BiGeF5 in P1; r²SCAN; electron band mass 1.50 m₀
AgHgBr3 in Cmc21, orthorhombic; r2SCAN+rVV10; electron band mass 0.38 m₀